optB88-vdW//rev-vdW-DF2 gives star-C4 adsorbed on Rh(211) (star-C4: three bare carbon atoms around a fourth) (remark: the same calculation in rev-vdW-DF2 missed its lab check) a formation energy w.r.t. CH4(g) + H2(g) of 6.77 eV. optB88-vdW//rev-vdW-DF2 predicts that Ru(cyclo[C(CHCH3)CHCHCHCH])(EtCp) adsorbed on Ru(10-11) (remark: the same calculation in rev-vdW-DF2 missed its lab check) has an E_f [reference phases: Ru(s), CH4(g), H2(g)] of 10.35 eV. r2SCAN+rVV10//rev-vdW-DF2 gives adsorbed Mo(CO)(NO) on Mo(110) (remark: the same calculation in rev-vdW-DF2 missed its lab check) an energy of formation from Mo(s), CH4(g), H2O(g), NH3(g) and H2(g) of 1.91 eV. r2SCAN+rVV10//rev-vdW-DF2 gives CCCCC adsorbed on Si-terminated PtSi(011) (axes b < a < c) (remark: the same calculation in rev-vdW-DF2 missed its lab check) a formation energy w.r.t. CH4(g) + H2(g) of 11.01 eV. rev-vdW-DF2 gives the SiBrCl–TiSi2(131) adsorption system (Strukturbericht C54 substrate, Si/Ti termination, Miller indices in the a < b < c setting) (remark: this method missed its lab check; some starts fell apart, so it may be short-lived) a reaction energy of formation from gaseous HCl, SiH4, HBr and H2 of -3.77 eV. HISS gives one extra H2O molecule (intact or dissociated into two OH groups) in amorphous In-Ga-Zn-O (In:Ga:Zn = 2:3:1) (mean over sites beside voids, Fermi level at the conduction band minimum, against water vapour) (remark: a learned potential made the glass; not checked against measurements, and a related check on crystals missed; without dispersion) a formation energy (charge 0, as two hydroxyls) of -0.93 eV and a formation energy (charge 0, as a whole molecule) of -0.28 eV. optB88-vdW//rev-vdW-DF2 predicts that Mo(CO) on Si-terminated Mo3Si(110) (remark: the same calculation in rev-vdW-DF2 missed its lab check) has a formation energy ΔEf with respect to solid molybdenum and gaseous CH4, H2O and H2 of 2.04 eV. RPBE//rev-vdW-DF2 gives SiH3SiH2SiH2 adsorbed on the (111) face of NiSi terminated by both nickel and silicon and already bearing 2.6 silicon adatoms per square nanometer (surface cell area 1.16 nm²) (remark: the same calculation in rev-vdW-DF2 missed its lab check on clean surfaces) a formation energy w.r.t. SiH4(g) + H2(g) of -0.03 eV and a shift in adsorption energy vs. the clean surface (positive if weaker) of 0.08 eV. RPBE//rev-vdW-DF2 predicts that CH3CCHCCH2 on Al/Co-terminated CoAl(110) (remark: the same calculation in rev-vdW-DF2 missed its lab check) has a formation energy w.r.t. CH4(g) + H2(g) of 6.19 eV. HSE06 (relaxed in HSE06) gives the N_O defect in a-In-Zn-O (In/Zn = 5/1) (oxygen position formerly bound to zinc (1.90 Å) and indium (2.09, 2.22 Å), electron chemical potential at the CBM, atomic references ½N2 and ½O2) (remark: a learned potential made the glass; not checked against measurements, and a related check on crystals missed; one site in one model) an energy required to form the defect in charge state +1 of 4.35 eV, an energy required to form the defect in charge state 0 of 4.49 eV and an energy required to form the defect in charge state -1 of 4.81 eV. optB88-vdW//rev-vdW-DF2 gives CH3CH2C on Al-terminated Al3Ti(110) (remark: the same calculation in rev-vdW-DF2 missed its lab check) a formation energy w.r.t. CH4(g) + H2(g) of 2.34 eV. RPBE//rev-vdW-DF2 predicts that Ir(Me-amd)(CO) adsorbed on Si-terminated IrSi(011) (axes b < a < c) (Me-amd: N,N'-dimethylacetamidinate) (remark: the same calculation in rev-vdW-DF2 missed its lab check) has an energy of formation from Ir(s), CH4(g), NH3(g), H2O(g) and H2(g) of 6.17 eV.